Calculated properties

Ni3Al (100) surface (Pmmn), d_slab = 6.1 Å by HSE12s -> theoretical band gap 0.00 eV [expt.: bulk Ni3Al (phase not stated): band gap 0 eV (metallic, no gap)]
ordered Mg0.2Cd0.8Se0.2Te0.8 (Cm), P_{Te} (site 3 of 4), 1 out of 12 by DFT-r2SCAN -> lattice constant a 7.862 Å, lattice constant b 4.543 Å, lattice constant c 18.61 Å, mean distance from the doped site to its 4 nearest neighbours 2.485 Å, change in volume per atom -2.155 %
ZnSiO3 (Ibam), As substituting for Zn, 1 in 8 by DFT-r2SCAN -> theoretical widest gap near the Fermi level 2.653 eV, theoretical gap between filled and empty levels 1.437 eV
Au3Bi5Sb (P31m), neutral Bi vacancy (3-fold site), 27-atom cell, from the pure elements by SevenNet-l3i5 (machine-learned potential) -> defect formation energy 0.33 eV
SiTe (C2), two-dimensional (2D) nanosheet, 2-layer slab by rVV10 -> electron affinity 4.01 eV
B3NPAs (Cm) by PET-MAD-S 1.6 (machine-learned potential) -> shear modulus (Hill average) 119.4 GPa, Young's modulus (Hill average) 291.2 GPa, Poisson's ratio (Hill average) 0.219, longitudinal speed of sound in a polycrystal 9.275 km/s, transverse speed of sound in a polycrystal 5.561 km/s, elastic Debye temperature 825.6 K
Sr2MnS2F2 (P-4m2), neutral Mn_{Sr}, cell size N_atoms = 28 by DFT-PBEsol -> net spin moment of the cell 5 μB, largest spin moment on one atom 4.339 μB
YCrO4F (C2/m), neutral V_{Cr}, cell size N_atoms = 28 by DFT-HSE06 -> mean outward shift of the defect site's first shell of neighbours -0.733 Å, largest shift of a host atom 1.864 Å
TaWMo4Al2 (R-3m), neutral V_{Al}, 32-atom supercell, elemental reference states by DFT-r2SCAN (remark: doubtful) -> defect formation energy 2.30 eV
Rb2IrO2F4 (110) surface (C2/m), d_slab = 10.3 Å by DFT (LDA) -> work function 4.05 eV
Ti2As (001) surface (I4/mmm), d_slab = 21.1 Å by r2SCAN+rVV10 (remark: doubtful: it includes the strain energy of another functional's geometry) -> surface energy 1.90 J/m²
Hf3Mn8Al (P3m1), neutral V_{Hf} (next to 4 Hf and 12 Mn), 36-atom supercell, elemental reference states by DFT (LDA) (remark: doubtful: it includes the strain energy of another functional's geometry) -> defect formation energy 4.45 eV
Ca4PbTe5 (I4/mmm) by DFT-r2SCAN -> mean electron mass 0.18 electron masses
SnPt3S8, neutral Pt-on-S antisite (site 1 of 4) in a sheet, 36-atom cell by DFT-r2SCAN (remark: doubtful) -> electron affinity 4.78 eV
ordered PtS0.75Se1.25, Sb_{Pt} (site 3 of 4) in a sheet, 1 out of 12 by DFT-HSE06 (remark: doubtful) -> work function 4.48 eV
Pd3Zn2Al2 (R-3m) by DFT-PBEsol -> energy of formation -0.64 eV per atom
Na2S2O7 (P-1), neutral V_{O} (site 7 of 7), cell size N_atoms = 44 by DFT-HSE06 -> mean outward shift of the defect site's first shell of neighbours -0.034 Å, largest shift of a host atom 0.563 Å
Mg4Au2In (R-3m) by DFT (LDA) -> density of states within about 0.4 eV of the Fermi level 0.328 states/eV per atom
Sr3HfAl2O9 (P-3m1), neutral V_{Sr} (site 1 of 2), 45-atom supercell, elemental reference states by DFT-HSE06 (remark: doubtful: it includes the strain energy of another functional's geometry) -> defect formation energy 10.78 eV
MoPt8 (110) surface (I4/mmm), d_slab = 11.8 Å by SCAN+rVV10 -> density of states within about 0.2 eV of the Fermi level 0.978 states/eV per atom
ordered PbS0.2Te0.4Se0.4 (Imm2) by DFT-HSE06 (remark: doubtful: the cell and its end members may not have kept one structure) -> energy of mixing from Pb5SSe4 and Pb5STe4 in the Immm structure 16.90 meV/atom
CaZnP (001) surface (C2/m), d_slab = 12.5 Å by DFT-r2SCAN -> surface energy 0.56 J/m²
LaYNiCu (110) surface (Amm2), d_slab = 8.5 Å by DFT-HSE06 -> work function 2.51 eV
zircon-type HfSiO4, Cd_{Si}, 1 out of 6 by DFT-HSE06 -> theoretical widest gap near the Fermi level 3.651 eV, theoretical gap between filled and empty levels 2.290 eV, net spin moment of the cell 2 μB, largest spin moment on one atom 0.485 μB [expt.: undoped HfSiO4 (amorphous): band gap 6.0 eV]